{"compound": "W2Co3Al", "space_group": "P4/mmm", "system": "lattice fixed to that of Ti2Co3Al", "method": "PBEsol+SOC", "net spin moment [μ_B/atom]": 0.6}
{"compound": "BaAl2Mn2O8", "space_group": "P-3", "method": "PBEsol+U", "net spin moment [μ_B/atom]": 0.5}
{"compound": "full-Heusler MnCo2Sn", "system": "+1.5% biaxial strain in (111), no Poisson relaxation", "method": "DFT (PBEsol)", "net spin moment [μ_B/atom]": 1.3, "observed": "unstrained MnCo2Sn (Fm-3m): saturation moment per atom = 1.27 μB"}
{"compound": "Ta2MnPd9", "space_group": "P4/mmm", "method": "DFT (LDA)", "net spin moment [μ_B/atom]": 0.4}